Computed values

r2SCAN+U predicts that Al1 Mn2 O6 Os1 (R3, rhombohedral) has an E_compound − E_competing phases of 61 meV atom⁻¹.